TiMnFeSi in F-43m / DFT (r2SCAN) / density: 6.72 g/cm³ / energy above competing phases: 101 meV/atom / cohesive energy: 4.72 eV/atom / states at Fermi level: 0.73 per eV per atom
Ag3TaSe4 in P-43m / r2SCANh / computed band gap: 2.5 eV
hexagonal Na₂MgNbS₂F₃ in P6̄m2 / hybrid DFT (HSE06) / computed band gap: 0.6 eV
(331)-oriented NaCl-type cadmium telluride surface / r2SCAN+rVV10 / surface energy: 0.4 J/m²
rhombohedral Rb₆BaSnNb₆O₂₁ in R3 / DFT (r2SCAN) / least principal strain coefficient in a field along the polar axis: 7.1 pC/N / largest coupling of a shear thickness vibration: 84.6 % / largest transverse coefficient e31,f of a clamped film: 12.17 C/m² / largest harvesting figure e31,f²/ε: 119.2 GPa
RuOs3 in P63/mmc / DFT (r2SCAN) / density: 20.10 g/cm³ / energy above competing phases: 0 meV/atom / cohesive energy: 7.67 eV/atom / states at Fermi level: 0.61 per eV per atom
monoclinic BiSb₇O₁₉ in Pc / DFT (r2SCAN) / energy of formation: -1.4 eV per atom
monoclinic NaMoF₄ in P2₁/c, temperature: 300 / Boltzmann equation in r2SCAN / mean width of the phonons, as a share of their frequency, in r2SCAN at 300 K: 8.2 %
cubic Dy₃PbC in Pm3̄m / DFT (r2SCAN) / volume: 23 Å³ per atom
CuGa2AsS2 in I-4m2 / DFT (r2SCAN) / volume: 20 Å³ per atom
rhombohedral BiMgCdAlTe₂ in R3m / r2SCAN+rVV10 / density: 5.61 g/cm³ / cohesive energy: 2.87 eV/atom
Bi5Pd2Ge3Sb5O30 in P312 / r2SCAN+rVV10 / energy of formation: -1.5 eV per atom
orthorhombic gadolinium aluminate, temperature: 300 / hybrid DFT (HSE06) (remark: without scattering by spins) / lattice thermal conductivity in its best direction at 300 K by the Boltzmann equation in HSE06: 10.90 W/(m K) / mean lattice thermal conductivity with one isotope of each element at 300 K by the Boltzmann equation in HSE06: 10.20 W/(m K) / lattice thermal conductivity along a at 300 K by the Boltzmann equation in HSE06: 10.90 W/(m K) / lattice thermal conductivity along b at 300 K by the Boltzmann equation in HSE06: 8.76 W/(m K) / lattice thermal conductivity along c at 300 K by the Boltzmann equation in HSE06: 10.64 W/(m K)
LiCdBS3 in Cc / r2SCAN+rVV10 / net moment: 0.0 μB per atom
monoclinic Ni₄SiB in Pm / DFT (r2SCAN) / bulk modulus: 238 GPa
tetragonal Zn₂GeSiAs₄ in I4̄, carriers: electrons / full matrix elements in PBEsol, on HSE06's bands / electron mobility from full matrix elements: 1700 cm²/(V s)
monoclinic Cs₃KHf₂O₆ in P2₁/m / DD-r2SCANH with spin-orbit coupling / excess of the least direct gap over the band gap by DD-r2SCANH: 0.03 eV
cubic Li₂CoZnH₆ in Fm3̄m / DFT-PBEsol / net moment: 0.0 μB per atom
tetragonal aluminum antimonide in P4₂/mnm / r2SCAN+rVV10 / computed least direct gap: 1.24 eV [measured: AlSb (zincblende, F-43m): smallest direct gap 2.3 eV (295 K, critical point E0, electroreflectance)]
Cr2N in P21/c / Meep, on r2SCAN / wire-grid extinction ratio at 365 nm: 32.7 dB / wire-grid transmittance at 365 nm: 65 %
hexagonal RuB₃ in P6̄m2 / Meep, on r2SCAN / contrast of the mask's dense lines: 99.0 % / mask's difference in best focus between two pitches: 6.0 nm
Ag3Al5Se9 in P21/c / r2SCAN+rVV10 / net moment: 0.0 μB per atom
triclinic ZnMo₂F₈ in P1̄ / r2SCAN+U / largest atomic moment: 1.72 μB / magnetisation: 0.00 T / lead of parallel spins over the best other order: -6 meV per magnetic atom
orthorhombic Mg₂CdAs₂ in Fdd2 / DD-r2SCANH with spin-orbit coupling / excess of the least direct gap over the band gap by DD-r2SCANH: 0.00 eV
ZrSn2O6 in Cmmm / r2SCAN, quasi-harmonic to first order / mean linear thermal expansion at 300 K by r2SCAN: 3.2 10⁻⁶/K / mean Grüneisen parameter at 300 K by r2SCAN: 0.76 / thermal pressure coefficient at 300 K by r2SCAN: 1.90 MPa/K
tetragonal Sr₃FeVReO₉ in P4mm, wavelength: 555, thickness: 200 / DFT (r2SCAN) / contrast of the reflectance between polarisations at 555 nm: 1 points
LaWB4 in Cmmm / DFT (r2SCAN) / bulk modulus: 198 GPa
HgNiO2 in R-3m / r2SCAN+U / energy of formation: -0.8 eV per atom
monoclinic Mg₂Ti₅N₇ in C2/m / DFT (r2SCAN) / energy of formation: -1.7 eV per atom
BiTiTaO6 in Pna21 / r2SCANh / static permittivity: 102
orthorhombic Cs₂MnO₂ in Ibam / r2SCAN+U / volume: 23 Å³ per atom
rhombohedral Zr₂Nb₃C₄O in R3̄m / isotropic Eliashberg theory in r2SCAN / superconducting temperature by isotropic Eliashberg theory: 16.4 K